Calculated properties

Within r²SCAN, SnNi2Dy6 (space group Immm) is found to have an elastic constant C44 of 25.2 GPa, an elastic constant C55 of 24.5 GPa and an elastic constant C66 of 25.0 GPa. Within r²SCAN, FeGeO (space group Amm2) is found to have an elastic constant C11 of 188 GPa, an elastic constant C12 of 53.7 GPa, an elastic constant C13 of 47.4 GPa, an elastic constant C22 of 149 GPa, an elastic constant C23 of 74.9 GPa and an elastic constant C33 of 148 GPa. Within r²SCAN, Al2Ir3Ti3 (space group R3m) is found to have an elastic constant C11 of 377 GPa, an elastic constant C12 of 134 GPa, an elastic constant C13 of 122 GPa, an elastic constant C33 of 366 GPa, an elastic constant C44 of 111 GPa and an elastic constant C14 of -15.5 GPa. Within r2SCAN+U, Fe14O15 (space group P-1) is found to have an elastic constant C11 of 265 GPa, an elastic constant C12 of 123 GPa, an elastic constant C13 of 116 GPa, an elastic constant C22 of 276 GPa, an elastic constant C23 of 119 GPa and an elastic constant C33 of 279 GPa. Within r²SCAN, BeHoKF6 (space group P21/m) is found to have an elastic constant C44 of 49.7 GPa, an elastic constant C55 of 34.1 GPa, an elastic constant C66 of 20.9 GPa, an elastic constant C15 of -4.0 GPa, an elastic constant C25 of 9.1 GPa and an elastic constant C35 of 11.5 GPa. Within r²SCAN, Ta2ScS4 (space group Imm2) is found to have an elastic constant C11 of 230 GPa, an elastic constant C12 of 54.8 GPa, an elastic constant C13 of 57.9 GPa, an elastic constant C22 of 207 GPa, an elastic constant C23 of 52.0 GPa and an elastic constant C33 of 212 GPa. PdMnO4 (space group P21/c) was studied in r2SCAN+U, where its elastic constant C46 equals -51.5 GPa. UCr3Na4O14 (space group P-1) was studied in r²SCAN, where its elastic constant C45 equals -2.8 GPa, its elastic constant C46 equals 1.0 GPa and its elastic constant C56 equals -1.7 GPa. BiSr6Sb2As (space group P21/c) was studied in r2SCAN+rVV10, where its elastic constant C11 equals 47.5 GPa, its elastic constant C12 equals 25.0 GPa, its elastic constant C13 equals 17.4 GPa, its elastic constant C22 equals 64.2 GPa, its elastic constant C23 equals 19.9 GPa and its elastic constant C33 equals 36.7 GPa. Within r²SCAN, Y6MgAl5 (space group Cmmm) is found to have an elastic constant C11 of 141 GPa, an elastic constant C12 of -0.9 GPa, an elastic constant C13 of 51.1 GPa, an elastic constant C22 of 137 GPa, an elastic constant C23 of 51.0 GPa and an elastic constant C33 of 85.4 GPa. SnBaS2 (space group P21/c) was studied in r2SCAN+rVV10, where its elastic constant C44 equals 12.6 GPa, its elastic constant C55 equals 14.2 GPa, its elastic constant C66 equals 14.0 GPa, its elastic constant C15 equals -2.6 GPa, its elastic constant C25 equals -2.5 GPa and its elastic constant C35 equals -12.5 GPa. Within r²SCAN, Sn3Sc4Y2O2 (space group I4/mmm) is found to have an elastic constant C11 of 157 GPa, an elastic constant C12 of 74.2 GPa, an elastic constant C13 of 42.4 GPa, an elastic constant C33 of 160 GPa, an elastic constant C44 of 48.2 GPa and an elastic constant C66 of 83.1 GPa.